DFT results

| Crystal | Space group | Case | Functional | Magnetization M [Bohr magnetons per atom] |
|---|---|---|---|---|
| Co2V2O7 | C2/m | (010) surface, 8.5 Å film | HSEsol | 0.55 |
| Co2PdNi6 | C2/m | (001) surface, 14.2 Å film | LDA | 0.85 |
| Fe4CoGa | P4/mmm | (101) surface, 10.8 Å film | r²SCAN | 2.11 |
| Al5Co | No. 164 | (10-10) surface plane, 9.7 Å slab | v2-sregTM | 0.15 |